We ran RPBE on a gallium adatom on nickel (111) and found that its nearest-neighbor Ni distance at the saddle point of the minimum-barrier hop is 2.38 Å, its hTS of the easiest hop (zero at the clean surface's outermost atom) is 1.98 Å, its atoms-in-molecules (AIM) charge at the saddle point of the minimum-barrier hop is 0.33 e and its abs(μ_spin) on the adatom (Hirshfeld, easiest-hop saddle) is 0.12 μB.